Simulation summary

Compound & Space group & Theory & Result \\
\hline
Ba2DyCu3O7 & Pmmm & DFT (r2SCAN) & NN Cu–O separation 1.85 Å; NN Dy–O separation 2.38 Å; NN Ba–O separation 2.73 Å \\
La2PuS5 & Pnma, No. 62 & DFT (r2SCAN) & EFG tensor eigenvalue Vzz for La 7.77 ×10²¹ V/m²; EFG asymmetry parameter η at the La site 0.09; La NQCC (absolute value) 38.7 MHz; highest NQR transition frequency for La 8.28 MHz \\
Hf4AlC2Sb & P-6m2 & DFT (r2SCAN) & λ_dip (reflectance) 400 nm; R_min at the reflectivity dip 37 % \\
VWFe2 & P4/mmm, No. 123 & DFT (r2SCAN) & modulus of the V atomic spin moment with SO coupling 1.17 μB; modulus of the Fe atomic spin moment with SO coupling 2.44 μB; total spin moment (SOC included) 3.16 μB per formula unit \\
Cs2Co3ScF12 & P-1, No. 2 & r2SCAN+U & mean Cs Bader volume 38.7 Å3; mean Co Bader volume 8.4 Å3; mean Sc Bader volume 8.0 Å3; mean F Bader volume 14.9 Å3 \\
CaTiIr2Ge & I-4m2, No. 119 & DFT (r2SCAN) & λ_dip (reflectance) 670 nm; R_min at the reflectivity dip 39 % \\
SrMoO3(HAsO4)·H2O & C2/c, No. 15 & DFT (r2SCAN) & C44 19.6 GPa; C55 20.1 GPa; C66 4.8 GPa; C15 2.2 GPa; C25 -8.4 GPa; C35 -7.0 GPa \\
LaMg4Zn2 & Cmmm, No. 65 & DFT (r2SCAN) & σ_abs/V for a small spherical nanoparticle in water at λ = 400–700 nm 16 μm²/μm³; σ_abs/V for a small spherical nanoparticle in water at λ = 700–1350 nm 4.5 μm²/μm³ \\